Simulation summary

| Formula | Space group | Case | Theory | Remark | Result |
|---|---|---|---|---|---|
| bixbyite In2O3 | Ia-3 | C on O's site next to Zn on In's site, charge +3, on the In site with 6 O at 2.13 to 2.23 Å | r2SCAN | - | Q_O (Bader, single atom at r = 3.5 Å from the defect centre) -1.26 e; avg. Bader charge (2 In sites, 3.8 Å from defect center) 1.94 e; Q_O (Bader, single atom at r = 4.1 Å from the defect centre) -1.28 e |
| NH2- and NH-covered beta-phase Si3N4(0001) (6.0 and 6.0 per nm², respectively) | - | O atom (in C2CoNO3; bonded to N) of the adsorbed product of the step Co(CO)3(NO) → Co(CO)2(NO)* + CO, areal coverage of 0.67 per square nanometer | r2SCAN on r2SCAN+rVV10 geometries | the product may have lower forms | O Bader charge (ground state) -0.53 e |
| MgO | Fm-3m | Ga on Mg's site next to a vacancy of Mg, charge -1, atom: O with 5 Mg at 1.98 to 2.05 Å, 2.2 Å from the defect | r2SCAN | - | net Bader charge on O in the ground state -1.65 e; Bader charge difference Δq of O (defective minus pristine crystal) 0.02 e |
| hydroxylated wz-ZnO(0001) (5.6 μ-OH nm⁻²) | - | surface O atom (bonded to Zn, and to Si of the adsorbate; accepting an H bond from O; 0.6 Å above the adsorbate-free surface's top heavy atom) beside reacted SiHCl3 (split into Cl2HSi (on O) and Cl (on Zn)), areal coverage of 0.92 per square nanometer | r2SCAN on r2SCAN+rVV10 geometries | the slab has an unscreened polarization field; other products may be lower | O Bader charge (ground state) -1.50 e; Bader charge of O with the core hole (hole charge included) -0.87 e |